First-principles data

## Ca3Fe2Re2O12 [P1]
r2SCAN+U results
magnetic moment per atom: 0.00 Bohr magnetons per atom

## AgC6N5H4 [P-1]
r2SCAN+rVV10 results
magnetic moment per atom: 0.00 Bohr magnetons per atom

## Sr2ZnN2 [I4/mmm]
r2SCAN+rVV10 results
magnetic moment per atom: 0.00 Bohr magnetons per atom

## Ga2Si2O7 [P-1]
r2SCAN meta-GGA results
magnetic moment per atom: 0.00 Bohr magnetons per atom

## LuBi3O6 [R-3]
HSE06 hybrid DFT results
magnetic moment per atom: 0.00 Bohr magnetons per atom

## Cu2HgSnTe2S2 [Fmm2]
r2SCAN+rVV10 results
magnetic moment per atom: 0.00 Bohr magnetons per atom

## AsS2 [C2]
rev-vdW-DF2 results
magnetic moment per atom: 0.00 Bohr magnetons per atom

## Li16Tl15CuZn16S32 [P1]
r2SCANh results
magnetic moment per atom: 0.00 Bohr magnetons per atom

## chernovite-(Y) (yttrium arsenate)
HSE06 hybrid DFT results
magnetic moment per atom: 0.00 Bohr magnetons per atom

## V2Rh5Si [P4/mmm]
r2SCAN meta-GGA results
remark: the magnetic order is undecided
magnetic moment per atom: 0.06 Bohr magnetons per atom

## TiV2Mo [Immm]
r2SCAN meta-GGA results
magnetic moment per atom: 0.00 Bohr magnetons per atom

## Rb24La7ReSb16O48 [Cm]
r2SCAN meta-GGA results
remark: the magnetic order is undecided
magnetic moment per atom: 0.04 Bohr magnetons per atom